According to DFT-PBEsol, Ti₃Se (Pm3̄n) has a near-Fermi-level density of states (DOS, window half-width ≈ 0.4 eV) of 1.293 states/eV per atom.